DFT results

We ran r2SCAN meta-GGA on LaBi3O4S2 (Amm2) and found that its calculated E_g^dir is 2.43 eV.
We ran isotropic Eliashberg theory in PBEsol on Co2LaSiB (I4mm) and found that its isotropic Migdal–Eliashberg critical temperature is 0.0 K.
We ran r2SCAN meta-GGA on Rh3S8 (R-3) and found that its chroma in the L*a*b* color space is 4, its CIE 1976 lightness (L*) is 71, its a* is 4, its CIE 1976 colour parameter b* is 0.00, its solar absorptance of a flat surface is 59 % and its daylight transmittance at a film thickness of 200 nm is 0.0 %.
We ran r2SCAN+rVV10 on Ra2AgLiF6 (Fm-3m) and found that its V/N is 15.1 Å3/atom.
We ran r2SCAN+rVV10 on NbCaNaS4 (Pnma) and found that its calculated Kane energy at the minimum direct band gap is 0.04 eV.
When ε-InNi is calculated with r2SCAN+rVV10, the calculated E_g is 0.00 eV.
When LiLuAu2 (Fm-3m) is calculated with r2SCAN meta-GGA, the V/N is 18.9 Å3/atom.
We ran HSE06 hybrid DFT on SrCa2Sc6O12 (P-3) and found that its calculated E_g^dir is 4.53 eV, its D_calc is 4.12 g/cc and its ΔE vs. competing phases is 29 meV/atom.
When BaNa2SiO4 (I-42m) is calculated with PBEsol, for one domain at 0 K, the absolute value of the piezoelectric charge constant d_33 along the c axis is 0.0 pC/N.
We ran vdW-DF3-opt2 on TcCdBi2O6 (R3) and found that its V/N is 13.9 Å3/atom.
When SnBa4S4F4 (I-42m) is calculated with HSE06 hybrid DFT, the calculated E_g is 3.79 eV.
We ran r2SCAN meta-GGA on GaRb3F6 (Fm-3m) and found that its ΔH_f is -3.03 eV atom⁻¹.
We ran r2SCAN+rVV10 on CoSr2LiH6 (Fm-3m) (no spin) and found that its D_calc is 3.95 g/cc, its atomisation energy per atom is 2.95 eV atom⁻¹ and its electronic density of states at the Fermi level N(E_F) is 0.38 per eV per atom.
We ran r2SCAN+rVV10 on GeS2 (Ibam) and found that its calculated Kane energy at the minimum direct band gap is 0.01 eV.
We ran r2SCAN with independent particles and r2SCAN's gap, at 589 nm on PaLiF6 (Fm-3m) (gap: own, wavelength: 589, thickness: 500) and found that its sub-direct-gap refractive index n(589 nm) is 1.51 and its birefringence Δn at 589 nm for a photon energy below the direct gap is 0.000.
We ran rev-vdW-DF2 on SnF2 (C2/c) and found that its D_calc is 4.87 g/cc and its ΔE vs. competing phases is -42 meV/atom. When SnF2 (monoclinic, C2/c) is measured, the density is 4.875 g/cm³ (single crystal, 293 K, X-ray).